| crystal | system | theory | average Si–Ga bond length (3 bonds of the defect Si, 64-site supercell, single k-point) [Å] | total spin moment m_spin [μB] |
|---|---|---|---|---|
| GaAs | pair made of a Ga vacancy and a Si-for-As substitution (V_Ga–Si_As), defect charge -2, point group C3v | DFT-r2SCAN | 2.397 | 0 |